Calculated properties

compound	space group	case	theory	remark	result
Ni9Pt2Co	P4/mmm, tetragonal	-	GGA-PBE	-	formation energy per atom 0.0 eV atom⁻¹
W4S5Se3	P3m1	-	PBE+D3(BJ)	doubtful	average electron effective mass 0.45 m₀
Ga7PAs6	R3m, rhombohedral	-3.6% (0001) biaxial strain	GFN1-xTB (tight binding)	-	strain energy Es 26.22 meV atom⁻¹; mean in-plane stress σ∥ (positive = tensile) -5.231 GPa
W2SSe3	P-6m2	P-6m2 order with 20% unlike pairs	GFN1-xTB (tight binding)	-	volume per atom 18 Å³/atom
NiPtCd2Al8	P2/m, monoclinic	+0.75% (001) biaxial strain	MACE-MPA-0 (machine-learned potential)	-	strain energy Es 0.833 meV atom⁻¹; mean in-plane stress σ∥ (positive = tensile) 0.980 GPa
SnGe2Si3N8	Pm, monoclinic	-3% [100] uniaxial strain	LDA	-	calculated direct gap Eg,dir 2.639 eV
KLiZnS2	I-4m2, tetragonal	-	PET-OMat-S (machine-learned potential)	-	volume per atom 21 Å³/atom
TiMoSe2S2	P-6m2, hexagonal	-3% (0001) biaxial strain	GFN1-xTB (tight binding)	doubtful: it relaxed to a cell whose proportions differ from the given one's by over 8%	calculated band-gap energy 0.3 eV
HgInGaTe4	Aem2, orthorhombic	-	r²SCAN	-	calculated band-gap energy 0.6 eV
ScInN2	R-3m, rhombohedral	-	GGA-PBE	without LO-TO splitting	highest phonon wavenumber at q = 0 (without LO–TO splitting) 563 cm^-1
Sn2HF	P-4m2, tetragonal	at 6 gigapascals	GGA-PBE	-	unit-cell parameter a 3.165 angstrom; unit cell dimension c 6.806 angstrom; ρ_calc 6.269 g/cm3; average nearest-neighbour interatomic distance 2.252 angstrom; ⟨dNN⟩ (Sn site, 4-fold coordination) 2.328 angstrom
W3Mo2	C2/m, monoclinic	-0.8% (001) biaxial strain	r²SCAN	-	unit-cell parameter a 9.930 angstrom; b lattice parameter 3.139 angstrom; unit cell dimension c 7.066 angstrom; ρ_calc 15.72 g/cm3; average nearest-neighbour interatomic distance 2.722 angstrom; shortest W–neighbor distance in the first coordination shell 2.720 angstrom
Zn2SSe	Pmn21	+1.6% biaxial strain in the (010) plane	PBE+D3(BJ)	-	calculated direct gap Eg,dir 1.533 eV
Au3TaSe2Te2	Cmm2, orthorhombic	-	PET-OMat-S (machine-learned potential)	-	formation energy per atom -0.3 eV atom⁻¹
Sb2Te3	Pnma, orthorhombic	+1.2% [001] uniaxial strain	PBE+D3(BJ)	-	strain energy Es 0.539 meV atom⁻¹; stress along the uniaxial loading direction (positive for tension) 0.465 GPa
Hf3TiO8	I-42m, tetragonal	-	r²SCAN	-	calculated direct gap Eg,dir 3.884 eV
HfZrO4	P21/m	-	SevenNet-l3i5 (machine-learned potential)	-	K0 137 GPa
HfSSe	-	nanosheet	HSEsol	-	calculated band-gap energy 1.3 eV
FeGe2	Fmmm, orthorhombic	+2% (110) biaxial strain	GGA-PBEsol	-	volume per atom 14 Å³/atom
NbW2Mo2	Fmm2, orthorhombic	+0.75% (001) biaxial strain	GGA-PBE	-	electronic density of states near the Fermi level (within about 0.2 eV) 0.494 states/eV per atom; strain energy Es 2.312 meV atom⁻¹; mean in-plane stress σ∥ (positive = tensile) 3.043 GPa
AlInN2	P3m1, trigonal	-	r²SCAN	-	lowest ω_opt(Γ) (< 0 if imaginary) 151.4 cm^-1; mean high-frequency relative permittivity 5.609; static refractive index n(0) averaged over directions 2.368
TiMoS2Te2	P-6m2, hexagonal	+0.75% (0001) biaxial strain	PBE+D3(BJ)	-	volume per atom 21 Å³/atom
NaNbSe3	R3c	-	GGA-PBEsol	without LO-TO splitting	highest phonon wavenumber at q = 0 (without LO–TO splitting) 273 cm^-1
Ru2SnSi	P21	-	GGA-PBEsol	-	formation energy per atom -0.3 eV atom⁻¹